Measurements on Nb4N3 (I4/mmm) find a = 4.386, c = 8.683 Å (γ). Measurements on NbN0.75 (alloy, tetragonal, I4/mmm) find a density of 8.32 g/cm³ (300 K, 42.9 at.% N).
Task: estimate the PBEsol result for γ-Nb4N3 (I4/mmm).
Answer: lattice constant a 4.360 Å, lattice constant c 8.577 Å, density 8.427 g/cm³, mean distance to the nearest neighbour 2.155 Å, shortest distance from Nb to its first shell of neighbours 2.144 Å and longest distance from Nb to its first shell of neighbours 2.180 Å

Q: What does EAM (force field) give for FePtNi2 (R-3m)?
A: The volume is 11.9 Å³/atom.